crystal, system, theory, remark, result
"o-phase Hf0.5Zr0.5O2 MIM stack (TiN(111) electrodes, O excess of 5.6 atoms nm⁻²)", O atom (bonded to 2 Zr at 2.05 to 2.10 Å and 1 Hf at 2.10 Å; 2.9 Å from the defect's centre; 3.6 Å into the orthorhombic Hf0.5Zr0.5O2 from the electrode's outer plane that the polarization points away from) at an O vacancy (1.3 Å outside the electrode's outer plane that the polarization points away from) in a stack, PBEsol ΔSCF on r²SCAN geometries, atoms' shifts narrowly missed their lab check; one small model of the interface; the oxide has a head-to-head domain wall; the oxide's binding energies are probably too high, "O 1s XPS peak position in binding energy (EF = 0, calibrated to one measured peak) 531.32 eV"
HfO2/GaN(0001) interface, mean line of the regular O atoms inside the amorphous HfO2 in a stack, PBEsol ΔSCF on HSE06 geometries, one small model of the interface, "binding energy Eb of oxygen 1s electrons from the top of the GaN valence band, anchored to one experimental line 529.21 eV"
Mo(110)-(2×1) with 0.5 ML of O in threefold hollow sites, "O atom (bonded to C, and to 2 Mo of the surface; O-C 1.19 Å, O-surface Mo 2.36 to 2.58 Å) of intact adsorbed W(CO)6, adsorbate coverage of 0.89 per nm²", r²SCAN ΔSCF on r²SCAN+rVV10 geometries, "its lab check passed, but had no case like this; at best metastable, as a reacted form is lower", BE(O 1s) relative to the Fermi edge with single-line experimental calibration 532.63 eV
bare m-HfO2(-111) surface, "surface O atom (bonded to 3 Hf, and to Zr of the adsorbate; 0.4 Å below the adsorbate-free surface's top heavy atom) beside intact adsorbed ZrCl4, adsorbate coverage of 0.76 per nm²", r²SCAN ΔSCF on r²SCAN+rVV10 geometries, "its lab check passed, but had no case like this; partly dissociated, with a bond stretched by over 18%", "O 1s binding energy (referenced to the vacuum level of the adsorbate-free surface, calibrated to one measured line) 535.66 eV; XPS chemical shift of O 1s from the substrate component 0.18 eV; O 1s initial-state shift vs. the substrate line 0.17 eV; relaxation contribution to the O 1s chemical shift with respect to the substrate peak 0.01 eV"
a-Ta2O5 between two TiN(001) contacts, O atom (bonded to 3 Ta at 1.97 to 2.75 Å and 1 Ti at 2.07 Å; 2.1 Å into the amorphous Ta2O5 from the electrode's outer plane) in a stack, LAK ΔSCF on r²SCAN geometries, atoms' shifts narrowly missed their lab check; one small model of the interface; the oxide's binding energies are probably too high, "O 1s XPS peak position in binding energy (EF = 0, calibrated to one measured peak) 530.76 eV"
am-SiO2 with a surface concentration of 4.1 Si-CH3 moieties per nm², "surface O atom (bonded to 2 Si, and to Al of the adsorbate; 1.5 Å below the adsorbate-free surface's top heavy atom) beside intact adsorbed AlMe2Cl, adsorbate coverage of 0.69 per nm²", HSE06 ΔSCF on r²SCAN+rVV10 geometries, "its lab check passed, but had no case like this; one small patch, and a learned potential made the glass", "O 1s binding energy (referenced to the vacuum level of the adsorbate-free surface, calibrated to one measured line) 537.98 eV; XPS chemical shift of O 1s from the substrate component 0.71 eV"
uncovered (111) face of copper, "O atom (bonded to C and Si, and to Cu of the surface) of intact adsorbed SiMe3(OMe), adsorbate coverage of 1.14 per nm²", PBEsol ΔSCF on r²SCAN+rVV10 geometries, "its lab check passed, but had no case like this", BE(O 1s) relative to the Fermi edge with single-line experimental calibration 532.23 eV
monoclinic HfO2(001) film with Ti3AlC(001) top and bottom electrodes, O atom (bonded to 3 Hf at 2.04 to 2.21 Å; 3.1 Å from the defect's centre; 4.3 Å into the monoclinic HfO2(001) from the electrode's outer plane) at Al on Hf's site (2.8 Å into the monoclinic HfO2(001) from the electrode's outer plane) in a stack, PBEsol ΔSCF on r²SCAN geometries, atoms' shifts narrowly missed their lab check; one small model of the interface; the stack's own moments are left out; the oxide's binding energies are probably too high, "O 1s XPS peak position in binding energy (EF = 0, calibrated to one measured peak) 531.35 eV"
pristine am-InGaZnO4 surface, "surface O atom (bonded to Ga, and to C of the adsorbate; level with the adsorbate-free surface's top heavy atom) beside intact adsorbed hexafluoroacetylacetone (enol), adsorbate coverage of 0.86 per nm²", PBEsol ΔSCF on r²SCAN+rVV10 geometries, "its lab check passed, but had no case like this; one small patch, and a learned potential made the glass; at best metastable, as a reacted form is lower; a bond of the surface opens", "O 1s binding energy (referenced to the vacuum level of the adsorbate-free surface, calibrated to one measured line) 537.73 eV; XPS chemical shift of O 1s from the substrate component 1.64 eV"
monoclinic HfO2(010) between TiN(001) electrodes, O atom (bonded to 3 Hf at 2.06 to 2.16 Å; 4.4 Å into the monoclinic HfO2(010) from the electrode's outer plane) in a stack, PBEsol ΔSCF on r²SCAN geometries, "atoms' shifts narrowly missed their lab check; one small model of the interface; the stack has a lower, rebuilt form; the oxide's binding energies are probably too high", "O 1s XPS peak position in binding energy (EF = 0, calibrated to one measured peak) 531.42 eV"
amorphous Al2O3 with 7.2 OH per nm², "surface O atom (bonded to H and Al, and to Si of the adsorbate; 0.1 Å below the adsorbate-free surface's top heavy atom) beside intact adsorbed SiCl2, coverage 0.90 per nm²", HSE06 ΔSCF on r²SCAN+rVV10 geometries, "its lab check passed, but had no case like this; one small patch, and a learned potential made the glass; the surface is metastable, as it has a lower form; at best metastable, as a reacted form is lower; a bond of the surface opens", "O 1s binding energy (referenced to the vacuum level of the adsorbate-free surface, calibrated to one measured line) 538.26 eV; XPS chemical shift of O 1s from the substrate component 2.27 eV"
pristine TiN (100) facet, "O atom (bonded to C, and to Ti of the surface; one of 2 alike) of intact adsorbed CO2, adsorbate coverage of 0.86 per nm²", r²SCAN ΔSCF on r²SCAN+rVV10 geometries, "its lab check passed, but had no case like this", BE(O 1s) relative to the Fermi edge with single-line experimental calibration 531.47 eV